Q: What does r2SCAN+rVV10 give for an F atom (in F5W; bonded to W; F-W 1.86 Å; one of 4 alike) of the adsorbed product of the step WF6 → WF5* + F* on bare Pt(111) (coverage 0.94 per nm²) (remark: the program warned about the relaxation's electronic state; the product may have lower forms)?
A: The perpendicular height above the outermost heavy atom of the adsorbate-free substrate is 2.8 Å.

Q: What does DD-r2SCAN + one-dimensional multiphonon theory with HSE06 coupling give for Ru on Si's site in 4H-SiC (P63mc) (on the hexagonal site of Si, net spin 0 μB at charge 0 and 1 μB at charge -1) (remark: such values missed their lab check badly, and real capture can be far faster)?
A: The electron capture cross section by direct multiphonon emission at room temperature for the defect in charge state 0 is 1.8e-15 cm².

Q: What does LAK on r2SCAN geometries give for an O atom (bonded to 4 In; 3.48 Å from the defect) at an O vacancy holding one H (charge +1; as H on metal; the missing O was bonded to 2 In and 2 Zn; nearest metals Zn at 1.8 Å, Zn at 2.0 Å, In at 2.1 Å, In at 3.0 Å and In at 3.7 Å) in amorphous indium-zinc oxide (2:1 In:Zn) (remark: such values missed their lab check; a learned potential made the glass; includes a lasting rearrangement of the glass)?
A: The C_Q(¹⁷O) is 1.52 MHz.

Q: What does GGA-PBEsol give for the (3 -1 1) facet of cubic Ni (Fm-3m) (miscut from (100), without reconstruction) (remark: not checked against measurements)?
A: The work function φ is 4.81 eV.

Q: What does LAK with a full core hole on r2SCAN geometries give for an O atom (neighbours Ga at 1.90 Å (which has 4 O), Zn at 1.96 Å (4 O), In at 2.13 Å (5 O), Zn at 2.14 Å (4 O); 2.1 Å from the defect) at an O vacancy (charge +2; the missing O was bonded to 1 Ga and 2 Zn; nearest metals Zn at 2.0 Å, Ga at 2.1 Å, Zn at 2.3 Å, In at 3.5 Å and Ga at 3.6 Å) in amorphous In-Ga-Zn oxide (In:Ga:Zn = 4:2:3) (1 eV broadening, energy scale calibrated to ZnO's measured peak) (remark: not checked against measurements; a learned potential made the glass)?
A: The oxygen K-edge photoabsorption cross section at peak 1 of 3 is 1.11 Mb, the X-ray absorption cross-section σ at the 2nd of 3 O K-edge peaks is 0.62 Mb and the O K-edge XANES peak cross-section (peak 3 of 3) is 0.55 Mb.

Q: What does RPBE at r2SCAN's lattice give for the nitrogen self-interstitial complexed with a boron-for-aluminum substitution in AlN (charge state +2, Cs symmetry)?
A: The average B–N bond length over 3 bonds to the defect B is 1.465 Å and the average N–N bond length over 2 bonds to the defect N is 1.421 Å.

Q: What does r²SCAN give for a Zn atom (bonded to 3 O and 1 H; to 4 O without the defect; 1.97 Å from the defect) at an O vacancy holding one H (charge +1; as H on metal; the missing O was bonded to 1 Ga and 3 Zn; nearest metals Ga at 1.9 Å, Zn at 2.0 Å, Zn at 2.5 Å, Zn at 2.6 Å and Zn at 3.5 Å) in amorphous gallium-zinc oxide (1:2 Ga:Zn) (remark: not checked against measurements; a learned potential made the glass; without the cell's charged background, about 0.2 eV higher per unit of positive charge; with the core hole its sign may differ)?
A: The Zn 1s XPS binding energy shift (initial-state approximation) referenced to the mean of all Zn sites in the defect-free film is 0.61 eV and the initial-state Zn 1s core-level binding energy shift relative to the same atom in the defect-free structure is 0.75 eV.

Task: estimate the HSE06 (partly with r2SCAN force constants) + T-matrix and Boltzmann transport result for a copper interstitial in Si (1 × 10²⁰ cm⁻³ neutral defects, each with 1 unpaired spin) (remark: the same calculation in r2SCAN missed its lab check; leaves out scattering by the defect's spin or reorientation).
Answer: κph at room temperature for a 20 nm phonon-boundary scattering length 14.7 W/(m·K), κph at room temperature for a 100 nm phonon-boundary scattering length 30.0 W/(m·K) and κph at room temperature for a 1000 nm phonon-boundary scattering length 46.6 W/(m·K)

Task: estimate the r²SCAN result for a Zn atom (bonded to 5 O; 3.74 Å from the defect) at interstitial H (charge -1; as a hydroxyl; nearest metals Ga at 2.5 Å, Zn at 2.5 Å, Zn at 2.6 Å, Ga at 2.7 Å and In at 2.9 Å) in amorphous In-Ga-Zn-O (In:Ga:Zn = 1:3:2) (remark: such values missed their lab check; a learned potential made the glass; metals trap two of the electrons, and in HSE06 such forms are almost never as stable as charge +1; includes a lasting rearrangement of the glass).
Answer: nuclear quadrupole coupling constant C_Q of ⁶⁷Zn -23.5 MHz and EFG asymmetry parameter η 0.48

Task: estimate the rev-vdW-DF2 result for the reaction Rh(C2H4)2(acac)* → Rh(C2H4)(acac)* + C2H4* on Rh(211) precovered with 7.9 O per nm² (1.78 nm² cell, acac: acetylacetonate) (remark: this method missed its lab check on clean surfaces' barriers; the surface itself rearranges; DFT didn't follow the whole path).
Answer: energy barrier for the surface reaction from the adsorbed initial state 1.26 eV

Task: estimate the ωB97M-V//ωB97X-D3(BJ) result for gaseous CoCp(CO)(py) (name: carbonyl(cyclopentadienyl)(pyridine)cobalt) (remark: a ground state's spin is unsure).
Answer: energy change of the cation on relaxation from the neutral geometry -0.63 eV

Task: estimate the rev-vdW-DF2 result for adsorbed HI splitting into H* and I* on the Al/Ir-terminated IrAl (110) facet precovered with 4.9 I per nm² (A = 1.02 nm²) (remark: this method missed its lab check on clean surfaces' barriers; any barrier to entering the layer is left out).
Answer: apparent activation energy relative to the gas-phase reactant -0.41 eV

Q: What does RPBE on rescaled r2SCAN geometries give for interstitial Cl in HfN (Fm-3m) (Cl takes a site of N and pushes that atom out, under 1 bar of Cl2, if no compound forms) (remark: not checked against measurements; the small cell strains the interstitial, raising its energy)?
A: The log₁₀ solubility of Cl (Cl/host atomic ratio) at 100 °C is -105.2, the log₁₀ solubility of Cl (Cl/host atomic ratio) at 400 °C is -60.3 and the log₁₀ solubility of Cl (Cl/host atomic ratio) at 800 °C is -39.4.

Q: What does PBEsol ΔSCF on r2SCAN geometries give for an N atom (bonded to 5 Ti at 2.04 to 2.11 Å; 2.2 Å from the defect's centre; 4.2 Å into the electrode from the electrode's other outer plane) at a Ti vacancy (4.2 Å into the electrode from the electrode's outer plane) in a stack of monoclinic HfO2(010) sandwiched between TiN(001) electrodes with an excess of 3.7 O atoms/nm² (remark: atoms' shifts narrowly missed their lab check; one small model of the interface)?
A: The N 1s core-level shift relative to the same atom in the defect-free structure is -0.57 eV, the initial-state N 1s binding energy shift relative to the same atom in the defect-free structure is -0.52 eV and the screening part of the defect-induced N 1s core-level shift (same atom, with vs. without the defect) is -0.05 eV.

Q: What does RPBE give for Cl substituting for Si at the coincidence interface of B20 CoSi(001) with Ru(0001) (one solute atom per 0.96 nm², matched at 5:15 surface cells, rotated by 11.6°, Ru strained by 2.5% and -1.4%) (remark: the same calculation in r2SCAN missed its lab check; an idealized interface, with no sites tried inside the Ru; the interface was relaxed in a higher electronic state; the host has moments that may be an artifact; the conductor would break within itself first)?
A: The free-surface minus interface segregation energy per solute atom (Rice-Wang, negative = embrittling), with the solute on the CoSi fracture surface is -3.42 eV.

Task: estimate the PBEsol on HSE06 geometries result for the carbon self-interstitial complexed with a substitutional aluminum atom in diamond (C) (charge -2, spin 1/2, about Cs symmetry, nucleus: C with 4 C at 1.39 to 1.55 Å, 1.39 Å from the atom with the most spin).
Answer: carbon-13 contact hyperfine coupling -16.9 MHz, b(¹³C) (where A∥ = a + 2b) -1.79 MHz and N↑ − N↓ in the atom's Voronoi cell 0.012 electrons

Task: estimate the r2SCAN+rVV10 result for Ge(111), with one H on each top Ge atom, after replacing 7.2 H per nm² by F (1.25 nm² cell).
Answer: initial mean Bader charge of surface Ge later bonded to 1 added F 0.31 e, mean net atomic charge (Bader) after modification, surface Ge with 1 added F neighbours 0.74 e, mean Ge–Ge back-bond length before modification, for back bonds that stay intact, surface Ge bonded to 1 of the added F 2.438 Å and mean bond distance from surface Ge carrying 1 added F to its back-bonded Ge neighbors, intact bonds, after modification 2.426 Å

Task: estimate the r2SCAN with HSE06 band edges result for a silver-for-zinc substitution in orthorhombic ordered Mg0.5Zn0.5O (Pmc21) (ordered alloy) (remark: less sure for a partly filled d or f shell; the host's gap may be too narrow; this method missed its lab check).
Answer: (+/0) charge transition level above the VBM 1.01 eV, (+/0) charge transition level below the CBM 2.85 eV, (0/-) charge transition level above the VBM 1.98 eV and (0/-) charge transition level below the CBM 1.89 eV

Q: What does r2SCAN+rVV10 give for a short-circuited CoSi2(001)/Hf0.5Zr0.5O2(001)/CoSi2(001) capacitor with a ferroelectric Pca2_1 film and Si-terminated electrodes (8 cation planes thick, ordered alloy, fluorite-type CoSi2 strained to fit the film, abrupt single-domain model, polarization counted from cubic fluorite, with 1/2 O added and 1/2 H added for each outermost cation at its top interface, polarized toward the top interface) (remark: not checked against measurements; the electrode is strained by up to 5.1%; an electrode reconstructed)?
A: The out-of-plane zero-field polarization of the structure at the film center, relative to cubic fluorite is 45.1 μC/cm2, the electric displacement field at the center of the film is 42.4 μC/cm2 and the out-of-plane strain ε33 at the film's midplane (reference: bulk at the same in-plane lattice) is 0.3 %.

Q: What does LAK on r2SCAN geometries give for a Zn atom (bonded to 4 O; to 5 O without the defect; 2.29 Å from the defect) at interstitial H (charge -1; as a hydroxyl; nearest metals Zn at 2.3 Å, Zn at 2.3 Å, Zn at 2.5 Å, Zn at 2.5 Å and In at 2.6 Å) in amorphous indium-zinc oxide (1:5 In:Zn) (remark: such values missed their lab check; a learned potential made the glass; it may ionize in a larger cell; metals trap two of the electrons, and in HSE06 such forms are almost never as stable as charge +1; the sign means little, as η is near 1)?
A: The nuclear quadrupole coupling constant C_Q of ⁶⁷Zn is -21.4 MHz.

Q: What does r2SCAN-D4/SMD//B3LYP-D4 with 12 explicit outer waters give for [Mn(C2H4NO2)(H2O)4]⁺(aq) = [Mn(C2H4NO2)(OH)(H2O)3](aq) + H⁺(aq) (ligand, in any protonation state: glycinate) (remark: the same calculation in ωB97M-V/SMD missed its lab check; the method's mean absolute error on like measurements is 2.6 log units)?
A: The acidity constant pK_a at 25 °C is 7.1.

Task: estimate the r²SCAN result for a Zn atom (bonded to 3 O; to 4 O without the defect; 2.55 Å from the defect) at an O vacancy (charge +2; the missing O was bonded to 4 Zn; nearest metals Zn at 2.1 Å, Zn at 2.6 Å, Zn at 2.7 Å, Zn at 2.8 Å and Zn at 3.4 Å) in amorphous gallium-zinc oxide (1:5 Ga:Zn) (remark: not checked against measurements; a learned potential made the glass; without the cell's charged background, about 0.2 eV higher per unit of positive charge; with the core hole its sign may differ).
Answer: Zn 1s XPS binding energy shift (initial-state approximation) referenced to the mean of all Zn sites in the defect-free film 0.72 eV and initial-state Zn 1s core-level binding energy shift relative to the same atom in the defect-free structure 0.79 eV

Task: estimate the GGA-PBEsol result for Ir diffusion along the coincidence interface of Rh(111) with Al-terminated α-Al2O3(0001) (matched at 3:1 surface cells, rotated by 30°, Al2O3 strained by -2.2% and -2.2%) (remark: the same calculation in r2SCAN missed its lab check; an idealized interface; the cell's two interfaces act on each other across the thin layer).
Answer: activation energy for migration of the Ir–vacancy pair on Rh sites along [-101] 2.37 eV and activation energy for migration of the Ir–vacancy pair on Rh sites along [1-21] 2.37 eV

Task: estimate the r2SCAN+rVV10 result for a Co atom (in C12H9Co2O6; bonded to 5 C, and to 2 Ru of the surface) of reacted dicobalt hexacarbonyl tert-butylacetylene (split into C12H9Co2O6 (on O and Ru) and H (on Ru)) on Ru(0001)-(2×2) with 0.25 ML of O in hcp sites (coverage = 0.57/nm2) (remark: other products may be lower).
Answer: smallest bonded Co–C distance 1.75 Å, Co-C bond length (max) 2.10 Å, shortest Co–Ru bond length to the surface 2.58 Å, maximum bond length r_max(Co–Ru_surf) 2.66 Å and perpendicular height above the outermost heavy atom of the adsorbate-free substrate 1.1 Å

Task: estimate the harmonic transition-state theory on r2SCAN+rVV10//rev-vdW-DF2 result for Ni(CO)4* ⟶ Ni(CO)3* + CO* on Al/Ni-terminated NiAl(110) with a C2H5 areal density of 4.3 per nm² (A = 0.94 nm²) (remark: the same calculation in rev-vdW-DF2 missed its lab check on clean surfaces' barriers; the layer rearranges into a higher form than its reference, and a lower one may exist; any barrier to entering the layer is left out; may be too fast, as any rise to the separated fragments isn't counted).
Answer: log10(sr) at 300 °C, with sr the reactive sticking coefficient without blocking by the layer 0.0

Q: What does rev-vdW-DF2//r2SCAN+rVV10 give for the reaction Cd* + 2 F* + SiH4(g) → Cd vacancy + CdHF(g) + SiH3F(g) at a top Cd atom (originally bonded to 7 F) on CdF2(111) (cell area 1.50 nm²) (remark: r2SCAN+rVV10 missed its lab check on which materials etch)?
A: The net reaction energy per atom removed is 2.61 eV.

Task: estimate the DD-PBE0 on HSE06 geometries result for an aluminum-for-zinc substitution complexed with a silver-for-zinc substitution in ZnO (charge +1, spin 1/2, about C1 symmetry, nucleus: Zn with 4 O at 1.95 to 2.03 Å, 3.35 Å from the atom with the most spin).
Answer: CQ(⁶⁷Zn) 8.21 MHz and N↑ − N↓ in the atom's Voronoi cell 0.005 electrons

Q: What does DD-r2SCAN give for an yttrium-for-zirconium substitution in m-ZrO2 (total spin moment of 2 μB in the +1 charge state and 1 μB in the 0 charge state, with a metastable structure in the 0 charge state) (remark: the same atoms are lower as another defect; the carrier changes its orbital on the way; the host also self-traps holes; from an extrapolated curve; such barriers missed their lab check, and real ones can be far lower)?
A: The classical hole capture barrier at charge 0 from the configuration coordinate diagram is 0.02 eV and the Marcus-theory energy barrier to hole capture, initial charge 0 is 0.03 eV.

Task: estimate the LDA result for a bilayer of α-In2Se3-type In2Te3 (fourfold side up) on α-In2Se3-type In2Te3 (fourfold side down) in AbBcA CaBbC stacking (site letters run upward through the stack, cations lowercase and anions uppercase) (remark: not checked against measurements; a layer's own planes slip at some shifts, so it may keep its form only by symmetry).
Answer: relative energy with respect to AbBcA BcAaB stacking 56.83 meV per unit cell, d_int (distance between the layers' facing atomic planes) 2.996 Å, rigid-layer shear (C) mode frequency 11.0 1/cm and interlayer breathing frequency ωLB in the rigid-layer model 21.8 1/cm

Task: estimate the LAK on r2SCAN geometries result for an O atom (bonded to 1 In, 1 Ga and 1 Zn; 3.26 Å from the defect) at interstitial H (charge +1; as a hydroxyl; nearest metals Ga at 2.5 Å, In at 2.7 Å, In at 2.9 Å, Zn at 3.1 Å and Ga at 3.1 Å) in amorphous In-Ga-Zn-O (In:Ga:Zn = 2:3:1) (remark: such values missed their lab check; a learned potential made the glass).
Answer: C_Q(¹⁷O) 4.08 MHz

Task: estimate the HSE result for an O atom in an interstitial position near the boundary between orthorhombic Hf0.5Zr0.5O2(100) and amorphous SiO2 (3.0 Å into the orthorhombic Hf0.5Zr0.5O2 from interface 2, bonded to 1 Hf + 2 Zr at charge +1, bonded to 1 Hf + 2 Zr at charge -2) (remark: one site in one model; shallow levels aren't counted; includes a wider rearrangement of the stack; the defect moves or rebonds away from this site; its depth differs with its charge).
Answer: stable charge state with the Fermi level at the VBM of orthorhombic Hf0.5Zr0.5O2 1 e and stable charge q for EF at the CBM of orthorhombic Hf0.5Zr0.5O2 -2 e

Task: estimate the r²SCAN result for an O atom (bonded to 1 In, 1 Ga and 1 Zn; 3.13 Å from the defect) at interstitial H (charge +1; as a hydroxyl; nearest metals Ga at 2.3 Å, In at 2.6 Å, In at 2.8 Å, Ga at 3.1 Å and In at 3.2 Å) in amorphous In-Ga-Zn-O (In:Ga:Zn = 2:1:1) (remark: such values missed their lab check; a learned potential made the glass; includes a lasting rearrangement of the glass).
Answer: C_Q(¹⁷O) 4.96 MHz and EFG asymmetry parameter η 0.78